Simulation summary

Crystal, Symmetry, Theory, Remark, Result
AuCuO2, #166, r²SCAN, -, theoretical density 8.529 g/cm³; nearest-neighbor distance averaged over all atoms 1.898 angstrom; unit-cell edge length a 3.488 angstrom; c 16.21 angstrom; mean Au-site bond distance (CN = 6) 2.209 angstrom
Sr2CrO4, #69, r²SCAN, not the ground state, theoretical density 5.307 g/cm³; nearest-neighbor distance averaged over all atoms 2.093 angstrom; unit-cell edge length a 5.393 angstrom; b 5.394 angstrom; c 12.53 angstrom; mean Cr-site bond distance (CN = 6) 1.923 angstrom
MoAl, #65, r²SCAN, -, theoretical density 6.746 g/cm³; nearest-neighbor distance averaged over all atoms 2.687 angstrom; unit-cell edge length a 3.279 angstrom; b 4.336 angstrom; c 4.257 angstrom; mean Mo-site bond distance (CN = 14) 2.881 angstrom
HfWO4, #123, PBE, -, theoretical density 11.22 g/cm³; nearest-neighbor distance averaged over all atoms 2.156 angstrom; unit-cell edge length a 3.577 angstrom; c 4.928 angstrom; mean W-site bond distance (CN = 4) 2.147 angstrom